Computed values

r2SCAN gives boron arsenide in F-43m, No. 216 (strained along the (110) plane normal, no lateral cell relaxation) an initial uniaxial-strain modulus of 333 GPa.